Formula, Case, Method, Remark, Result
F adsorbed on Rh(100), "1.7 F/nm², most stable site", RPBE on rescaled rev-vdW-DF2 geometries, the same calculation in rev-vdW-DF2 missed its lab check on pure metals, "adsorption energy (F taken from gaseous HF minus ½ H2, negative if exothermic) 0.05 eV"
atomic O adsorbate on the Si-terminated PtSi (011) facet, "axes b < a < c, 1.3 O atoms/nm², most stable site", BEEF-vdW on rescaled rev-vdW-DF2 geometries, "the same calculation in rev-vdW-DF2 missed its lab check on pure metals; metastable, as a structure with a displaced host atom lies lower", "adsorption energy (O taken from gaseous H2O minus H2, negative if exothermic) -0.43 eV"
"one H2 molecule on free-standing monolayer h-BN with a 13-atom hole of the three rings about one B, singly H-terminated at all 9 rim atoms", -, r2SCAN+rVV10, r2SCAN+rVV10 missed its lab check on the few such cases measured, "adsorption energy (in its physisorption well, negative if bound) -0.074 eV"